DFT results

| compound | symmetry | system | expt. | functional | surface formation energy [J/m2] |
|---|---|---|---|---|---|
| K2NiF4-type Ca2GeO4 | I4/mmm | (110) surface | - | r²SCAN | 1.08 |
| Fe₂Ga₃(10-10) slab | P-3m1 | - | - | r²SCAN | 1.45 |
| Sc₂HfTaOs₄(02-21) slab | R-3m | - | - | r²SCAN | 3.04 |
| AgCuI2 | I-42d | (112) surface | - | r2SCAN+rVV10 | 0.24 |
| FeCoP(112) slab | Pnma | - | - | r²SCAN | 1.68 |
| Th4TiN5 | Immm | (110) surface | - | r²SCAN | 1.34 |
| Y₂Ru₃Ir(02-21) slab | R-3m | - | - | r²SCAN | 2.04 |
| Mg₉Al₂P₈(110) slab | Cc | - | - | r²SCAN | 0.72 |
| orthorhombic barium difluoride(111) slab | Pnma | - | BaF2 (phase not stated): surface energy = 0.28 J/m² ((111) face, 77 K) | r²SCAN | 0.50 |
| RbNi₂P₄(321) slab | I4/mmm | spin polarization neglected | - | PBEsol | 0.63 |
| InAlBi₂(116) slab | I-42d | - | - | r2SCAN+rVV10 | 0.55 |
| MgCd₃S₄(100) slab | P-43m | - | - | r2SCAN+rVV10 | 0.77 |
| LuAg₄Sc₃S₈(02-21) slab | R3m | - | - | r²SCAN | 0.56 |
| Dy₈Si₈O₂₇(10-3) slab | P2/m | - | - | r²SCAN | 1.26 |
| Ac₃O₄(0001) slab | P-3m1 | - | - | r²SCAN | 0.66 |
| chalcopyrite InAlAs₂(101) slab | I-42d | - | - | r2SCAN+rVV10 | 1.03 |
| TiTa₃S₆(0001) slab | P6₃22 | - | - | r2SCAN+rVV10 | 0.89 |
| Nd₆O₇Se₂(01-16) slab | P-3m1 | - | - | r²SCAN | 0.74 |
| MgZnGaS₃Cl(101) slab | Pc | - | - | r²SCAN | 0.44 |
| Ti₃CuAu₂(021) slab | Pmma | - | - | r²SCAN | 1.72 |
| Hf₈N(021) slab | Pnnm | - | - | r²SCAN | 2.24 |
| LiHgCd₃InTe₂Se₄(110) slab | P-42₁m | - | - | r²SCAN | 0.35 |
| Au₅Bi₂Sb₄(0001) slab | P-3m1 | - | - | r2SCAN+D4 | 0.42 |
| Au₅Zn(010) slab | Cmmm | - | - | r²SCAN | 0.97 |
| Ta₅SeS₂(001) slab | P4mm | - | - | r2SCAN+D4 | 0.21 |
| Mg₂₃Cd₇AuGaO₃₂(110) slab | Cm | - | - | r²SCAN | 1.20 |
| Mn2Ni3Si | P63/mmc | (20-23) surface | - | r²SCAN | 2.22 |
| La31IrO48 | R-3 | (02-21) surface | - | r²SCAN | 0.75 |
| CuNbO₃(10-1) slab | C2/m | - | - | r2SCAN+U+rVV10 | 0.79 |
| La₃O₂(O₂)₃(001) slab | Cm | - | - | r²SCAN | 0.20 |
| Ba₂RhPd(10-12) slab | P-3m1 | - | - | r²SCAN | 0.61 |
| Pt₂GeSi(011) slab | P2₁/m | - | - | PBEsol | 1.18 |